First-principles data

DFT (r2SCAN) predicts that tetragonal VRhPd (I4mm) has a Curie-Weiss temperature θ<sub>CW</sub> of -52 K.

r²SCAN+U gives SnVO(PO4) (P-1) a Curie-Weiss temperature θ<sub>CW</sub> of 3.2 K.